revTPSS gives hexagonal Mn3Fe3SbP2 (space group P-6, no. 174) (remark: doubtful: it includes the strain energy of another functional's geometry) a MnFeP–MnFeSb mixing energy (P-62m endmembers as reference) of -24.95 meV/atom.